Calculated properties

[PET-OMat-S+D3(BJ) (machine-learned potential)] vacancy-ordered double perovskite Rb2SnCl6: formation energy = -1.8 eV per atom; vs measured: formation enthalpy -1529 kJ/mol, or -1.761 eV/atom (single crystal, 298 K)
[SCAN] FrHPo (space group Amm2) (remark: doubtful: it includes the strain energy of another functional's geometry): formation energy = -0.5 eV per atom
[optB88-vdW] Zr5Zn (space group P4/mmm) (remark: doubtful: it includes the strain energy of another functional's geometry): formation energy = -0.1 eV per atom
[r2SCAN] Sc8Ir4ZnIn (space group C2/m): formation energy = -0.8 eV per atom
[rev-vdW-DF2] TaMoSe4 (space group C2/m): formation energy = -0.7 eV per atom
[HSE06] Nb4Co3Rh (space group Fmm2) (remark: doubtful: it includes the strain energy of another functional's geometry): formation energy = 0.1 eV per atom
[LDA] Pd3Au3InSb (space group Pm) (remark: doubtful: it includes the strain energy of another functional's geometry): formation energy = -0.3 eV per atom
[HSE06] RhCo (space group P-3m1) (remark: doubtful: it includes the strain energy of another functional's geometry): formation energy = -0.1 eV per atom